BaCeI6 (space group P-31c) by HSE06 hybrid DFT -> calculated direct band gap 1.84 eV, calculated band gap with SOC 1.53 eV
Zr2N (space group P42/mnm), (211) surface by r2SCAN+rVV10 -> surface energy γ 2.4 J/m²
rubidium aluminate (RbAlO2) (space group Fd-3m, no. 227) by r2SCAN meta-GGA -> formation energy per atom -2.8 eV per atom
InMg2CuS4 (space group I-42m, no. 121) by r2SCAN meta-GGA -> D_calc 3.37 g cm⁻³, energy above the lowest-energy combination of other phases 27 meV per atom, crystal binding energy relative to isolated atoms 3.82 eV per atom